Gd2Ni3Si (P6_3/mmc) by r²SCAN+rVV10 => density 9.29 g/cm³, energy above competing phases 16 meV/atom, cohesive energy 5.24 eV/atom, states at Fermi level 0.54 per eV per atom
B11 ZrAg by r²SCAN => density 8.26 g/cm³, energy above competing phases -27 meV/atom, cohesive energy 4.40 eV/atom, states at Fermi level 0.55 per eV per atom